Computed values

Q: What does MS2 give for half-Heusler TiPtGe (No. 216) (biaxial ε∥ = -1.2%, (110) plane)?
A: The calculated minimum direct band gap is 1.897 eV.

Q: What does DD-RSH-CAM give for Ca2ScTaO6 (No. 225) (in the unit cell of Ca2ScBiO6)?
A: The calculated minimum direct band gap is 5.772 eV.

Task: estimate the evGW0@r²SCAN result for NaHCl2 (No. 58) (+1.5% uniaxial deformation along [010]).
Answer: calculated minimum direct band gap 8.912 eV

Q: What does HSE06 give for Mg5ZnSe3Te3 (No. 156) ((11-20) biaxial strain, ε∥ = +1.5%, ε⊥ = 0)?
A: The calculated minimum direct band gap is 2.367 eV, the directionally averaged hole effective mass (harmonic mean) is 0.407 m_e, the E_strained − E_unstrained is 3.865 meV atom⁻¹ and the half-trace of the in-plane stress tensor (compression negative) is 1.418 GPa.

Task: estimate the PBEsol result for Ga6AlP6As (No. 160) (under 3 GPa pressure).
Answer: calculated minimum direct band gap 1.400 eV

Q: What does rVV10 give for C6H4ClNO2 (No. 2) (under 3 GPa pressure)?
A: The calculated minimum direct band gap is 3.146 eV.

Q: What does HSE06 give for ordered RbCd0.5Zn0.5F3 (No. 225)?
A: The calculated minimum direct band gap is 5.563 eV.

Q: What does evGW@r²SCAN give for C14H14N4O6 (No. 2) (under 1.5 GPa pressure)?
A: The calculated minimum direct band gap is 5.351 eV.

Task: estimate the DD-r²SCANH result for ordered ZnS0.25Se0.75 (No. 38).
Answer: calculated minimum direct band gap 2.813 eV

Task: estimate the HSE06 result for CdSn3S4 (R-3m).
Answer: calculated minimum direct band gap 0.288 eV

Q: What does r²SCAN0 give for CdZnGeSe4 (No. 82)?
A: The calculated minimum direct band gap is 2.734 eV.

Task: estimate the GAM result for silver tetracyanoborate (No. 215) (biaxial ε∥ = -1.6%, (001) plane).
Answer: calculated minimum direct band gap 4.718 eV